At the r²SCAN level, neutral V_Hf in HfGaS in No. 129 (24-atom simulation cell) shows a mean outward shift of the defect site's first shell of neighbours of 0.049 Å and a largest shift of a host atom of 0.161 Å.
At the r²SCAN level, neutral V_Ge in CaCu2GaGe in No. 44 (25-atom simulation cell) shows a mean outward shift of the defect site's first shell of neighbours of -0.143 Å and a largest shift of a host atom of 0.383 Å.
At the r²SCAN level, neutral V_Al in Pt2Cu2Al in No. 166 (35-atom simulation cell) shows a mean outward shift of the defect site's first shell of neighbours of -0.020 Å and a largest shift of a host atom of 0.056 Å.
According to r²SCAN, neutral v_Sr in SrAlVO5 in No. 15 (32-atom simulation cell) has a mean outward shift of the defect site's first shell of neighbours of 0.057 Å and a largest shift of a host atom of 0.190 Å.
According to PBEsol, a neutral Si vacancy (site 3 of 9) in SnGe2Si13 in Cm (32-atom cell) has a mean outward shift of the defect site's first shell of neighbours of -0.198 Å and a largest shift of a host atom of 0.314 Å.
At the r²SCAN level, neutral In_Ag in La2AgIn3 in No. 156 (36-atom simulation cell) shows a mean outward shift of the defect site's first shell of neighbours of 0.060 Å and a largest shift of a host atom of 0.093 Å.
According to r²SCAN, neutral V_Ra in Li2RaSiS4 in No. 121 (32-atom simulation cell) has a mean outward shift of the defect site's first shell of neighbours of -0.002 Å and a largest shift of a host atom of 0.200 Å.
At the r²SCAN level, neutral V_Ba in BaMgPdZn in No. 160 (32-atom simulation cell) shows a mean outward shift of the defect site's first shell of neighbours of -0.011 Å and a largest shift of a host atom of 0.449 Å.
At the r²SCAN+D3(BJ) level, neutral V_Bi in demicheleite-(I) (BiSI) (24-atom simulation cell) shows a mean outward shift of the defect site's first shell of neighbours of -1.002 Å and a largest shift of a host atom of 2.252 Å.
According to r²SCAN, a neutral Al vacancy (next to 8 Al, 1 Mo and 3 Ta) in TaMoCuAl8 in Cm (33-atom cell) has a mean outward shift of the defect site's first shell of neighbours of -0.055 Å and a largest shift of a host atom of 0.227 Å.
According to r²SCAN+D3(BJ), a neutral O vacancy in BaP2O4H4 in Ccce (44-atom cell) has a mean outward shift of the defect site's first shell of neighbours of -0.233 Å and a largest shift of a host atom of 0.241 Å.
At the r²SCAN level, neutral Sc_Zn (site 2 of 3) in Sc6Zn5Si in No. 65 (36-atom simulation cell) shows a mean outward shift of the defect site's first shell of neighbours of 0.121 Å and a largest shift of a host atom of 0.205 Å.
At the r²SCAN level, neutral V_La in LaYAgAl in No. 216 (32-atom simulation cell) (remark: doubtful: the cell's symmetry or starting geometry may have kept it from a lower structure) shows a mean outward shift of the defect site's first shell of neighbours of -0.772 Å and a largest shift of a host atom of 1.248 Å.
At the r²SCAN level, neutral V_As (site 3 of 3) in ordered In0.625Ga0.375As0.375Sb0.625 in No. 8 (32-atom simulation cell) shows a mean outward shift of the defect site's first shell of neighbours of -0.568 Å and a largest shift of a host atom of 2.627 Å.
At the r²SCAN level, neutral V_Pt (site 1 of 4) in Ca2Pt7ZnP3 in No. 119 (26-atom simulation cell) shows a mean outward shift of the defect site's first shell of neighbours of -0.025 Å and a largest shift of a host atom of 0.072 Å.
At the r²SCAN level, neutral V_Zr in ZrNi4Ag in No. 216 (24-atom simulation cell) shows a mean outward shift of the defect site's first shell of neighbours of -0.021 Å and a largest shift of a host atom of 0.136 Å.